Calculated properties

- a-SiO2 slab with 4.1 surface OH per nm², tris(acetylacetonato)ruthenium adsorbed on a full inhibitor layer of (dimethylamino)trimethylsilane (bound by SiMe3(NMe2) + H* → SiC3H9* + C2H7N; 2.8 per nm²), in-plane cell area 1.45 nm²: r²SCAN+rVV10 (remark: not checked against measurements; crowded by its periodic images; one patch of a glass that a learned potential made; the slab has a lower form) energy change on adsorption of the intact molecule (negative if bound) -0.86 eV